Computed values

Formula & System & Theory & Remark & Result \\
\hline
α-cristobalite SiO$_2$(101) surface with 4.9 single silanol groups/nm² & reaction Sn-O-H* + TiCl4 → Sn-O-TiCl3* + HCl (next cycle's ligand exchange; following O-H* + SnCl4 → O-SnCl3* + HCl and then O-SnCl3* + H2O → O-SnCl2(OH)* + HCl and then O-SnCl2(OH)* + H2O → O-SnCl(OH)2* + HCl and then O-SnCl(OH)2* + H2O → O-Sn(OH)3* + HCl; the grafted Sn is bonded to one O and one OH of the surface), A$_{cell}$ = 1.63 nm² & HSE06-D3(BJ)//r²SCAN+rVV10 & not checked against measurements; the starting surface has a lower form & adsorption energy before reaction (negative if bound) -1.12 eV; reaction energy (from the separated reactants to the separated products) -0.34 eV; reaction energy (from the separated reactants to the separated products, at the best site found) -0.53 eV; reaction energy (from the separated reactants to the adsorbed products, before desorption) -0.77 eV; desorption energy of the gaseous product 0.42 eV \\
β-Si3N4(0001) with 6.0 NH2 and 6.0 NH per nm² & reaction CoCp(CO)2 → Co(C5H5)(CO)* + CO (neutral ligand's displacement), 1.50 nm² cell & HSE06-D3(BJ)//r²SCAN+rVV10 with a ωB97M-V cluster correction & not checked against measurements & adsorption energy before reaction (negative if bound) -0.57 eV; reaction energy (from the separated reactants to the separated products) 0.35 eV; reaction energy (from the separated reactants to the adsorbed products, before desorption) 0.21 eV; desorption energy of the gaseous product 0.14 eV \\
(100) silicon with a 2×1 dimer reconstruction and every dimer atom singly H-terminated & etch step (*O)(*Si)(*SiH)SiH + HCl(g) → (*O)(*SiH)SiHCl + *SiH (HCl breaking the Si-Si back bond; O inserted in one of its back bonds), A$_{cell}$ = 1.18 nm² & HSE06-D3(BJ)//r²SCAN+rVV10 with a ωB97M-V cluster correction & not checked against measurements & adsorption energy before reaction (negative if bound) -0.30 eV \\
2×1-reconstructed Ge(100) with SH and H sharing each dimer and no alternation of the SH side along the row & reaction S-H* + TiCl4 → S-TiCl3* + HCl (first ligand exchange), in-plane supercell area 1.28 nm² & HSE06-D3(BJ)//r²SCAN+rVV10 & not checked against measurements & adsorption energy before reaction (negative if bound) -0.67 eV; reaction energy (from the separated reactants to the separated products) 0.07 eV; reaction energy (from the separated reactants to the separated products, at the best site found) -0.07 eV; reaction energy (from the separated reactants to the adsorbed products, before desorption) 0.06 eV; desorption energy of the gaseous product 0.00 eV \\